Calculated properties

Compound; Space group; Method; Remark; Result
MgCr2O2(PO4)2; P-1; HSE06; -; "maximum absolute local magnetic moment on Cr (atomic-sphere integration) 1.83 μB; maximum absolute local magnetic moment on O (atomic-sphere integration) 0.16 μB"
RuH2Cl6; C2/c; r2SCAN+rVV10 shifted to the HSE06 gap; -; "long-wavelength refractive index 2.23; electronic dielectric constant 4.96; real part of the complex refractive index at 589 nm 1.77; Δn (long-wavelength limit) 0.538; optical birefringence at 589 nm 1.181; lowest photon energy with direct absorption coefficient α_dir ≥ 1 μm⁻¹ 1.48 eV"
AgPt2F11; I4/mcm, No. 140; r2SCAN; -; "silver 4d density of states at the Fermi energy per eV per silver atom 1.07; platinum 5d density of states at the Fermi energy per eV per platinum atom 1.84; fluorine 2p density of states at the Fermi energy per eV per fluorine atom 0.42"
Cr2GaC; P63/mmc, No. 194; r2SCAN; -; electronic density of states at the Fermi level N(EF) 0.37 per eV per atom
RbZnTiCl6; C2, No. 5; HSE06; -; computed Eg^dir 2.84 eV
Rb2VBrCl6; C2, No. 5; HSE06; -; computed Eg^dir 2.48 eV
Hf4AlC2P; P-6m2, No. 187; r2SCAN; -; "imaginary part of the interband dielectric function at 0.5 eV 16; imaginary part of the interband dielectric function at 0.75 eV 16; imaginary part of the interband dielectric function at 1 eV 10; imaginary part of the interband dielectric function at 1.25 eV 15; imaginary part of the interband dielectric function at 1.5 eV 19; imaginary part of the interband dielectric function at 2 eV 16"
Rb2(N3)I; P4/mbm, No. 127; r2SCAN+rVV10; -; incompressibility 20 GPa
CsPbYI6; P312, No. 149; r2SCAN+rVV10; -; "mean Bader charge on cesium atoms 0.84 e; mean Bader charge on lead atoms 1.03 e; mean Bader charge on yttrium atoms 1.99 e; mean Bader charge on iodine atoms -0.64 e"
YNb3(PO4)6; R3, No. 146; r2SCAN; -; elastic modulus c15 1.3 GPa
Y2CuGa; P4/mmm, No. 123; r2SCAN; -; enthalpy of formation -0.44 eV/atom
Ni3InTe2; I4/mmm, No. 139; r2SCAN; -; magnetic moment per atom 0.16 μB/atom
CrAu4Zn3; R-3m, No. 166; r2SCAN; -; "number of 3d electrons per chromium atom in filled states 5.1; Cr 3d-band center vs. EF (occupied states) -1.79 eV; number of 5d electrons per gold atom in filled states 9.8; Au 5d-band center vs. EF (occupied states) -5.09 eV; number of 3d electrons per zinc atom in filled states 10; Zn 3d-band center vs. EF (occupied states) -7.85 eV"
Y6Zn23; Fm-3m; r2SCAN; -; "shear modulus μ 47.4 GPa; E 120 GPa; transverse contraction ratio 0.26; ρ_calc 6.82 g/cc; bulk modulus −V(∂P/∂V) 84.4 GPa; universal anisotropy index A^U 0.27"
PdAuSe4; C2/m; r2SCAN; -; "imaginary part of the interband dielectric function at 3 eV 7.8; imaginary part of the interband dielectric function at 5 eV 3.1"
Cs4Y3NpSe8; R-3m; r2SCAN+rVV10; -; "Vzz(Y) 1.59 ×10²¹ V/m²; quadrupole asymmetry parameter for yttrium 0.17"
Gd3NiSi2; Pnma; r2SCAN; -; "imaginary part of the interband dielectric function at 3 eV 11; imaginary part of the interband dielectric function at 5 eV 7.9"
Au2ZnAl; P4mm, No. 99; r2SCAN; -; incompressibility 115 GPa
Y2ScGe2; Immm, No. 71; r2SCAN; -; "average Bader volume per Y atom 18.3 Å³; average Bader volume per Sc atom 16.9 Å³; average Bader volume per Ge atom 31.2 Å³"
SrCuSn6; P4/mmm, No. 123; r2SCAN; -; "real part of the dielectric constant at a wavelength of 633 nm -16; ε2 at 633 nm 26"
V2MnNiIr2Al2; P-4m2, No. 115; r2SCAN; -; "Fermi-level density of states g(EF) in the presence of SOC 0.63 per eV per atom; E_coh with spin-orbit coupling 5.22 eV/atom"
Te2SO4F6; P212121, No. 19; r2SCAN; -; "electron density-of-states effective mass 8.0 mₑ; effective density of states for electrons at T = 300 K 5.7e+20 cm⁻³; energy separation between the two lowest conduction bands 0.00 eV; mh* 3.2 mₑ; m*_DOS,h 4.3 mₑ; effective DOS Nv (T = 300 K) 2.2e+20 cm⁻³"
MnNi3Pt4; Pmma, No. 51; r2SCAN; -; atomic volume 13.5 Å^3/atom
La2YAg2; P4/mbm; r2SCAN; -; "average Bader volume per La atom 26.8 Å³; average Bader volume per Y atom 27.6 Å³; average Bader volume per Ag atom 32.4 Å³"
LaAuAsF; P4/nmm, No. 129; r2SCAN; -; "Vzz(La) 5.17 ×10²¹ V/m²; quadrupole asymmetry parameter for lanthanum 0.00; magnitude of the La quadrupole coupling constant 25.7 MHz; La NQR frequency ν_NQR (highest line) 5.52 MHz; Vzz(As) 13.1 ×10²¹ V/m²; quadrupole asymmetry parameter for arsenic 0.00"
Ca3ScRh8; R3m, No. 160; r2SCAN; -; atomic volume 17.2 Å^3/atom
RbAcSeS; R3m, No. 160; r2SCAN+rVV10; -; computed lowest direct energy gap with spin–orbit effects 3.15 eV
La4CuAu3; Pmm2, No. 25; r2SCAN; -; "Vzz(Cu) 3.05 ×10²¹ V/m²; quadrupole asymmetry parameter for copper 0.20; magnitude of the Cu quadrupole coupling constant 16.2 MHz; Cu NQR frequency ν_NQR (highest line) 8.18 MHz"
CsBaSbSe4; P21/m; r2SCAN+rVV10; -; "number of 5p electrons per antimony atom in filled states 2.7; number of 4p electrons per selenium atom in filled states 4.8; occupied Se 4p band centre relative to the VBM -1.51 eV"
MnAuZn4; P6/mmm, No. 191; r2SCAN; -; "manganese 3d density of states at the Fermi energy per eV per manganese atom 0.44; gold 5d density of states at the Fermi energy per eV per gold atom 0.074; zinc 3d density of states at the Fermi energy per eV per zinc atom 0.005"
MnP2; Pnnm; r2SCAN; metallic, and in good metals electrons carry most of the heat; "bulk-to-shear modulus ratio 1.02; longitudinal sound velocity 7.45 km/s; shear sound velocity 4.85 km/s; average sound velocity 5.32 km/s; Debye temperature θD 664 K; theoretical minimum κL 1.7 W m-1 K-1"
Ti4NbBi4; I4/m, No. 87; r2SCAN; -; "magnitude of the Nb quadrupole coupling constant 36.9 MHz; Nb NQR frequency ν_NQR (highest line) 6.15 MHz; Vzz(Bi) -32.7 ×10²¹ V/m²; quadrupole asymmetry parameter for bismuth 0.15; magnitude of the Bi quadrupole coupling constant 333 MHz; Bi NQR frequency ν_NQR (highest line) 55.4 MHz"